First-principles data

Within DFT (PBEsol), HfNbN2 [P-6m2] is found to have an electronic density of states near the Fermi level (within about 0.2 eV) of 0.336 states/eV per atom and a Fermi velocity averaged over the Fermi surface of 4.709 10⁵ m/s.